formula & symmetry & case & method & remark & lowest Ni–Sc antisite pair formation energy [eV] \\
\hline
ScNiAs & F-43m & elements: Ni and Sc & r2SCAN & another defect is cheaper & 7.80 \\